DFT results

* Zr₃Pd₃Bi₄ (space group I4̄3d): r2SCAN electrons per atom (filled shells, Zr 4d) 2.9, band centre from the valence band top (filled shells, Zr 4d) -1.97 eV, electrons per atom (filled shells, Pd 4d) 9.3, band centre from the valence band top (filled shells, Pd 4d) -3.62 eV, electrons per atom (filled shells, Bi 6s) 1.7, band centre from the valence band top (filled shells, Bi 6s) -11.14 eV